{"compound": "BiBa2SbS6", "space_group": "C2/m", "method": "PBE", "lattice parameter along the a axis [Å]": 12.49, "b lattice parameter [Å]": 7.199, "c-axis length [Å]": 7.445, "density [g/cm^3]": 4.786, "nearest-neighbor distance averaged over all atoms [Å]": 2.688, "β (conventional cell) [deg]": 124.2}
{"compound": "AlGaIn2Sb4", "space_group": "P3m1", "system": "Zn substitutional on In (site 1 of 2), at a (0001) biaxial strain of -2.4% (ordered structure's axes), site fraction 1/8", "method": "PBEsol", "substitution energy E_sub [eV]": -0.09}